Computed values

crystal, space group, case, method, remark, result
monoclinic HfO2, P21/c, "Al on Hf's site, charge +1, spin 1, about C1 symmetry, nucleus: O with 3 Hf at 2.03 to 2.18 Å, 2.71 Å from the atom with the most spin", r2SCAN on HSE06 geometries, "a lower, rearranged state exists; in a test radical the isotropic part was over 25% off the all-electron value", isotropic ¹⁷O hyperfine coupling a -7.39 MHz; axial ¹⁷O hyperfine coupling b (A∥ = a + 2b) -5.79 MHz
CH3CH(ads) → CH2CH(ads) + H(ads) on IrAl(110) with mixed Al/Ir termination, -, -, rev-vdW-DF2, not checked against measurements, reaction energy (each species adsorbed separately) -0.47 eV
IrO(chd) adsorbed on Ir(211), -, "chd: 1,3-cyclohexadiene", rev-vdW-DF2, -, shortest bond from adsorbate Ir to surface Ir 2.60 Å; shortest bond from adsorbate C to surface Ir 2.15 Å; shortest bond from adsorbate O to surface Ir 2.03 Å; longest C-C bond length within the adsorbate 1.53 Å; Ir-C bond length within the adsorbate 2.17 Å; Ir-O bond length within the adsorbate 1.90 Å
amorphous SiO2 with 4.1 OH/nm², -, "reaction O-H* + Ru(EtCp)2 → O-Ru(EtCp)* + EtCpH (Ru(EtCp)2 = bis(ethylcyclopentadienyl)ruthenium) at a full inhibitor layer of butanoic acid (bound by nPrCOOH + OH* → C4H7O2* + H2O; 3.4 per nm²), 1.45 nm² cell", rev-vdW-DF2//r2SCAN+rVV10, not checked against measurements; one patch of a glass that a learned potential made; the slab has a lower form, reaction energy (from the separated reactants to the adsorbed products) 1.96 eV; reaction energy (from the separated reactants to the separated products) 2.32 eV